{"compound": "gas-phase ligand exchange between HfF₄ and AlI₃ to form HfF₃I and AlFI₂", "method": "collision-limit rate theory on ωB97M-V//ωB97X-D3(BJ)", "remark": "not checked against measurements; no saddle was found, and the real rate may be far lower; the pair may be trapped as a complex", "base-10 logarithm of an upper limit to the limiting high-pressure rate constant k∞ in cm³ molecule⁻¹ s⁻¹ at 100 °C": -9.9, "base-10 logarithm of an upper limit to the limiting high-pressure rate constant k∞ in cm³ molecule⁻¹ s⁻¹ at 200 °C": -9.8, "base-10 logarithm of an upper limit to the limiting high-pressure rate constant k∞ in cm³ molecule⁻¹ s⁻¹ at 300 °C": -9.7, "base-10 logarithm of an upper limit to the limiting high-pressure rate constant k∞ in cm³ molecule⁻¹ s⁻¹ at 400 °C": -9.7}
{"compound": "gas-phase dissociation MoOCl(OiPr) → MoOCl + OiPr", "method": "ωB97M-V//ωB97X-D3(BJ)", "remark": "not checked against measurements", "ΔE_diss(0 K) [eV]": 4.19}
{"compound": "SiO2 on 3C-SiC(001)", "system": "C atom (bonded to 4 Si at 1.85 to 1.89 Å; 1.8 Å into the 3C-SiC from the interface) in a stack", "method": "HSE06", "remark": "one small model of the interface", "net charge on C from ground-state IAO population analysis [e]": -1.12}
{"compound": "cubic SiC (carborundum)", "space_group": "#216", "system": "intrinsic stacking fault (ISF) on (111), with 2×10²⁰ free electrons per cm³", "method": "LDA on r2SCAN geometries", "remark": "not checked against measurements", "fault energy per unit area [mJ/m²]": 9.1}
{"compound": "Zr substituting for Hf at the 180° domain wall on (010) in ferroelectric orthorhombic (Pca2_1) HfO₂", "system": "with the tetragonal pattern kept and the polar layers in register, charge 0, defect at (0, 0, 0) of the non-polar parent's cell, one defect per 53 Å² of wall, wall moving with oxygen staying in its cation tetrahedron", "method": "r2SCAN on r2SCAN+rVV10 geometries", "remark": "not checked against measurements", "activation energy for the domain wall to step through the defect (easier direction) [eV]": 0.230, "harder-direction activation barrier for a domain-wall step across the defect [eV]": 0.260, "maximum cumulative energy rise as the domain wall passes the defect, easier direction [eV]": 0.311, "ΔE_barrier for the DW to pass the defect, overall, harder direction [eV]": 0.313, "domain-wall motion barrier without the defect, for the same wall area [eV]": 0.282}
{"compound": "orthorhombic NiSi (nickel monosilicide)", "space_group": "#62", "system": "Sᵢ center, S takes a site of Ni and pushes that atom out, under 1 bar of S2, if no compound forms", "method": "r2SCAN+rVV10 on rescaled r2SCAN geometries", "remark": "not checked against measurements", "log₁₀ solubility of S (S/host atomic ratio) at 100 °C": -43.5, "log₁₀ solubility of S (S/host atomic ratio) at 400 °C": -26.4, "log₁₀ solubility of S (S/host atomic ratio) at 800 °C": -18.4}
{"compound": "hydrogen interstitial near the heterointerface of an amorphous HfO₂ film on amorphous Al₂O₃", "system": "1.9 Å into the amorphous Al2O3 from interface 2, bonded to 1 O at charge +1, bonded to 2 Hf at charge -1", "method": "r²SCAN", "remark": "one site in one model; its depth differs with its charge; the same calculation in HSE06 missed its lab check", "E(+1/-1) − EV, with EV of amorphous HfO₂ [eV]": 2.63}
{"compound": "InGaZnO4", "space_group": "P2/m", "system": "Zn on Ga's site, Ga and Zn ordered in rows, charge +1, spin 1, about Cs symmetry, nucleus: In with 6 O at 2.14 to 2.24 Å, 3.28 Å from the atom with the most spin, mean of 2 alike", "method": "HSE06", "quadrupolar coupling constant CQ of ¹¹⁵In [MHz]": 153, "asymmetry parameter of the electric-field-gradient (EFG) tensor": 0.70, "site spin magnetisation (Voronoi-cell integration) [electrons]": -0.002, "spin-up minus spin-down s occupation in the atom's PAW sphere [electrons]": -0.001, "PAW-sphere p spin population of the atom [electrons]": -0.001}
{"compound": "amorphous Si₃N₄, surface groups: 4.3 NH₂/nm² + 4.3 NH/nm²", "system": "reaction N-H* + Hf(NEtMe)4 → N-Hf(NEtMe)3* + HNEtMe (Hf(NEtMe)4 = tetrakis(ethylmethylamido)hafnium), 2.33 nm² cell", "method": "rev-vdW-DF2//r2SCAN+rVV10", "remark": "not checked against measurements; its edge-sharing tetrahedra may be unusually reactive; one patch of a glass that a learned potential made; the slab has a lower form", "reaction energy from the separated reactants to the adsorbed products [eV]": -1.05, "reaction energy between isolated reactants and isolated products [eV]": -0.57, "reaction energy including product desorption, relative to the separated reactants, with the surface annealed [eV]": -0.86, "energy of desorption of the volatile product [eV]": 0.47}
{"compound": "amorphous InGaO_x (In/Ga = 3/1)", "system": "In atom (bonded to 5 O at 2.06 to 2.19 Å), defect-free, quenched sample 2", "method": "r2SCAN with semicore states", "remark": "such values missed their lab check, which had only other elements; a learned potential made the glass", "QCC C_Q for In-115 [MHz]": 212}
{"compound": "the aqueous equilibrium [Cu(NH2OH)(H2O)3]⁺ ⇌ [Cu(NH2OH)(OH)] + 2 H2O + H⁺", "system": "ligand, in any protonation state: hydroxylamine", "method": "ωB97M-V/C-PCM//B3LYP-D4 with no outer waters and a literature proton hydration energy", "remark": "the same calculation in ωB97M-V/SMD missed its lab check", "acidity constant pK_a at 25 °C": 7.0}
{"compound": "hydroxylated (1̄11) surface of monoclinic HfO₂ with 2.3 terminal OH/nm² and 2.3 bridging OH/nm²", "system": "band of the skeletal bend at Hf bonded to F and six O (mixed with the W-O stretch of O bonded to three Hf and W; the highest in wavenumber of 4 such; one mode per cell) at the reacting site after the step O-H* + WF6 → O-WF5* + HF, 1.3 nm² cell", "method": "GGA-PBEsol", "remark": "such values missed their lab check in r2SCAN+rVV10; the product may have lower forms", "harmonic normal-mode frequency [cm-1]": 604}
{"compound": "hexagonal Lu₅Ir₃", "space_group": "#193", "system": "r2SCAN structure", "method": "LAK", "specific Sharvin conductance, (0001) plane [×10¹⁵ S/m²]": 0.247, "specific Sharvin conductance, (101̄0) plane [×10¹⁵ S/m²]": 0.249, "specific Sharvin conductance, (112̄0) plane [×10¹⁵ S/m²]": 0.248, "specific Sharvin conductance, (101̄1) plane [×10¹⁵ S/m²]": 0.261}
{"compound": "the reaction CHC* → C2* + H* on Si-terminated Mo5Si3(110)", "method": "rev-vdW-DF2", "remark": "the barrier may be far too high, as the path may not begin at the reactant's lowest pose", "C-H separation at the saddle point for the dissociating bond [Å]": 1.64, "abs(ν_imag) at the TS, rigid slab [cm-1]": 939, "net Bader charge on the adsorbate in the activated complex [e]": -2.32, "ZPE correction to Ea,fwd [eV]": -0.14}
{"compound": "the reaction star-C4* → CCC* + C* on Ru(10-15)", "system": "star-C4: three bare carbon atoms around a fourth", "method": "rev-vdW-DF2", "remark": "this method missed its lab check", "energy barrier for the surface reaction from the adsorbed initial state [eV]": 0.38}
{"compound": "free-standing WSi₂N₄ monolayer with N at the W site", "method": "rev-vdW-DF2", "remark": "such values missed their lab check", "(1-/2-) double acceptor level above the valence band [eV]": 2.24, "(1-/2-) double acceptor level below the conduction band [eV]": -0.16, "charge-state transition energy E(-1/-2) on the absolute vacuum scale [eV]": -3.10}
{"compound": "Si (elemental silicon)", "system": "N_{Si}–Cᵢ center, in its lowest form at each charge", "method": "HSE06", "lowest eigenvalue of the elastic dipole tensor in charge state 0 (positive for lattice expansion) [eV]": -24.2, "second-largest principal component of the elastic dipole tensor for charge state 0 (positive if the defect expands the lattice) [eV]": -12.2, "P1 in the 0 charge state (elastic dipole principal values ordered P1 ≥ P2 ≥ P3, positive for dilatation of the crystal) [eV]": -1.6}
{"compound": "amorphous AlOF", "system": "ligand transfer F* + TiCl4 → Cl* + TiFCl3, which hands Cl to a top Al atom (originally bonded to 4 F and 2 O), 1.39 nm² cell", "method": "r2SCAN+rVV10", "remark": "one site of one small amorphous model; the starting site has a lower form", "Bader atomic charge of the reacting aluminum atom in the transition-state structure [e]": 2.61, "Bader atomic charge of the reacting fluorine atom in the transition-state structure [e]": -0.84, "Bader atomic charge of the reacting titanium atom in the transition-state structure [e]": 2.14, "Bader atomic charge of the reacting chlorine atom in the transition-state structure [e]": -0.81}
{"compound": "CH₃C(CH₂)(CH₃)N* dissociation into CH₃C(CH₂)CH₃* and N* on the N-terminated ε-TaN(101̄1) surface", "method": "harmonic transition-state theory on RPBE//rev-vdW-DF2", "log10 of the rate constant of the forward reaction in s⁻¹ at 200 °C": 7.3, "log10 of the rate constant of the forward reaction in s⁻¹ at 300 °C": 8.4, "log10 of the rate constant of the forward reaction in s⁻¹ at 400 °C": 9.2, "log10(k_rev/s⁻¹) at 300 °C, per site at unit coverages": 5.8}
{"compound": "rhombohedral Al₂O₃ (aluminum(III) oxide)", "space_group": "#167", "system": "corundum-type structure, in uniaxial strain normal to (0001), lateral lattice held", "method": "r²SCAN", "remark": "past the first instability in r2SCAN", "min. phonon freq. (15% tensile strain, small-supercell q-points, excl. Γ acoustic modes, imaginary if < 0) [THz]": 2.51, "min. phonon freq. (18% tensile strain, small-supercell q-points, excl. Γ acoustic modes, imaginary if < 0) [THz]": -3.75}
{"compound": "the gas-phase reaction InMe3(PMe3) → InMe3 + PMe3", "method": "a collision-limit estimate on CCSD(T)//PBE0-D3(BJ)", "remark": "not checked against measurements", "upper limit of log10 k∞ (k∞ in s⁻¹) at 200 °C": 10.4, "upper limit of log10 k∞ (k∞ in s⁻¹) at 300 °C": 11.8, "upper limit of log10 k∞ (k∞ in s⁻¹) at 400 °C": 12.7}
{"compound": "gaseous InHI2", "system": "name: hydridodiiodoindium", "method": "ωB97X-D3(BJ)", "harmonic normal-mode frequency no. 1 of 6 counted from the lowest [cm-1]": 55, "harmonic normal-mode frequency no. 2 of 6 counted from the lowest [cm-1]": 209, "harmonic normal-mode frequency no. 3 of 6 counted from the lowest [cm-1]": 243, "harmonic normal-mode frequency no. 4 of 6 counted from the lowest [cm-1]": 367, "harmonic normal-mode frequency no. 5 of 6 counted from the lowest [cm-1]": 485, "harmonic normal-mode frequency no. 6 of 6 counted from the lowest [cm-1]": 1916}
{"compound": "dissociative electron attachment to gas-phase La(NH₂)₃ producing La(NH₂)₂⁻ and NH₂", "method": "B2GP-PLYP-D3(BJ)//ωB97X-D3(BJ)", "remark": "not checked against measurements", "minimum energy thermochemically required for the reaction at 0 K [eV]": 3.34}
{"compound": "As-terminated In₀.₅Ga₀.₅As(001) capped with Al₂O₃", "system": "As atom (bonded to 2 Ga at 2.48 Å and 2 In at 2.63 to 2.70 Å; 3.6 Å from the defect's centre; 4.0 Å into the In0.5Ga0.5As from the interface) at O on As's site with added H (charge 0; 4.4 Å into the In0.5Ga0.5As from the interface) in a stack", "method": "PBEsol ΔSCF on HSE06 geometries", "remark": "atoms' shifts narrowly missed their lab check; one small model of the interface; the alloy is an ordered stand-in", "ΔEB(As 3d) relative to the same atom in the defect-free system [eV]": 0.01, "initial-state component of the As 3d CLS vs. the same atom in the defect-free cell [eV]": 0.03, "final-state component of the As 3d CLS vs. the same atom in the defect-free cell [eV]": -0.02}
{"compound": "slab model of the orthorhombic Pca21 Hf₀.₅Zr₀.₅O₂ (001) surface (free-standing, 6 cation layers)", "system": "polar axis c, Hf and Zr in alternate planes, with 3 H2O taken up on each face per 26 Å² cell, faces named by its polarization as cut", "method": "r2SCAN+rVV10", "remark": "not checked against measurements; the film left that phase as it relaxed, and what it became depends on the search", "average bond length of 4-fold coordinated O at the positive polar surface [Å]": 2.23, "mean QTAIM charge of O with 4 nearest-neighbour cations at the polarisation's positive face [e]": -1.33, "average M–OH distance for OH bridging 2 metal centers on the P+ side [Å]": 2.21, "mean Bader charge on OH bonded to 2 cations at the positive polar face [e]": -0.68, "mean Bader charge of H2O bound to no cations (at the polarization's positive face) [e]": -0.01}
{"compound": "Hf-doped InGaZnO₄ (R3m, 4% of Ga sites, 4.9×10²⁰ cm⁻³)", "system": "crystal with Ga and Zn in separate layers, periodic array of neutral dopants, at the undoped r2SCAN lattice, no spin-orbit coupling", "method": "TASK on r2SCAN geometries", "remark": "not checked against measurements", "mean energy of the Hf d level in the conduction band relative to the VBM [eV]": 6.13, "bottom of the Hf d level in the conduction band, measured from the valence band maximum [eV]": 5.93, "E_top − E_VBM for the Hf d level in the conduction band [eV]": 6.32, "occupancy of the Hf d level in the conduction band [%]": 0.0, "Hf character of the Hf d level in the conduction band [%]": 43}
{"compound": "Mo(CH2CHCH2)Cp(CO)2 adsorbed on Mo(111)", "method": "rev-vdW-DF2", "remark": "this method missed its lab check on binding energies; some starts fell apart, so it may be short-lived", "harmonic-oscillator adsorption free energy at 10 Pa, 200 °C [eV]": -2.45, "harmonic-oscillator adsorption free energy at 10 Pa, 300 °C [eV]": -2.11, "harmonic-oscillator adsorption free energy at 10 Pa, 400 °C [eV]": -1.77}
{"compound": "polar orthorhombic ZrO₂ (space group 29) with cation-site Mg at 3.12% and compensating O vacancies on 1.56% of the O sublattice", "system": "stress-free, one quasi-random Zr31MgO63 cell, uniform polarization reversal through the tetragonal structure", "method": "LDA", "remark": "the same calculation in r2SCAN+rVV10 missed its lab check; real films switch at far lower fields", "intrinsic coercive field from the maximum slope of the switching path, forward [MV/cm]": 8.1, "intrinsic Ec from the steepest slope of the path (backward) [MV/cm]": 7.4}
{"compound": "gas-phase electron-impact dissociative ionization ZrF₄(NH₃) + e⁻ → F⁺ + ZrF₃(NH₃) + 2e⁻", "method": "ωB97M-V//ωB97X-D3(BJ)", "remark": "not checked against measurements", "minimum energy thermochemically required for the reaction at 0 K [eV]": 24.21}
{"compound": "gas-phase ligand exchange Cu(dmap)2 + AlH3 → CuH(dmap) + AlH2(dmap)", "system": "dmap: 1-dimethylamino-2-propoxide", "method": "r2SCAN-D4//ωB97X-D3(BJ)", "remark": "not checked against measurements; the saddle lies below the separated products", "H(TS) − H(separated reactants) at 298 K on the doublet (S = 1/2) surface [kJ mol⁻¹]": -180.1}
{"compound": "interstitial F at the coincidence interface of C54 TiSi2(001) with Ta-terminated WC-type TaN(0001)", "system": "one solute atom per 1.38 nm², matched at 7:19 surface cells, rotated by 4.2°, TaN strained by -1.2% and -1.8%, with a the shortest axis and c the longest", "method": "r²SCAN", "remark": "this method missed its lab check; an idealized interface, with no sites tried inside the TaN; the host has moments that may be an artifact; the conductor would break within itself first", "Δ(2γ_int) per solute atom in the Rice-Wang model, solute on the TaN fracture surface (negative = embrittling) [eV]": -2.12, "ΔW_sep (solute on the TaN fracture surface) [J/m2]": -0.25}
{"compound": "Ir(111) (clean surface)", "system": "Si atom (bonded to 4 O) of intact adsorbed Si(OEt)4, coverage 0.98 per nm²", "method": "RPBE ΔSCF on r2SCAN+rVV10 geometries", "remark": "not checked against measurements", "core-level Si 2p3/2 binding-energy shift (relative to Si bonded to 4 O in gaseous Si(OEt)4, after adding the adsorbate-free surface's work function) [eV]": 0.47}